Rb3CoH6 (space group Fm-3m), neutral Rb interstitial, 40-atom cell, from the pure elements by DFT-r2SCAN (remark: doubtful: it includes the strain energy of another functional's geometry) => E_form 4.95 eV
Zr₄GeSi (space group P4/mcc), neutral germanium-on-silicon antisite (Ge_Si), 24-site supercell, all Δμ = 0 relative to the elemental phases by DFT-HSE06 (remark: doubtful: it includes the strain energy of another functional's geometry) => E_form 0.09 eV
Y₂HfN₃ (space group I4/mmm), neutral hafnium vacancy defect (Vac_Hf), 30-site supercell, all Δμ = 0 relative to the elemental phases by PET-OMAD-S (machine-learned potential) => E_form 3.53 eV
ScZrZn₂ (space group Fm-3m), neutral zinc-on-scandium antisite (Zn_Sc), 32-site supercell, all Δμ = 0 relative to the elemental phases by DFT (LDA) (remark: doubtful: it includes the strain energy of another functional's geometry) => E_form 1.07 eV